compound, symmetry, method, remark, formation energy [eV per atom]
monoclinic Al2Mn2La2C, "C2/m, no. 12", BLYP, doubtful: it includes the strain energy of another functional's geometry, -0.31